Calculated properties

bare Ru(0001), reaction SiH2(NEt2)2 → C8H21N2Si* + H* (by C-H scission; SiH2(NEt2)2 = bis(diethylamino)silane) at a full inhibitor layer of butanethiol (bound by BuSH → C4H9S* + ½ H2; 5.7 per nm²), 1.57 nm² cell; r2SCAN+rVV10 (remark: an unconfirmed saddle; the inhibitors move aside, over an unknown barrier); net Bader charge of the reacting Ru atom at the TS 0.13 e; net Bader charge of the reacting C atom at the TS -0.17 e; net Bader charge of the reacting H atom at the TS -0.07 e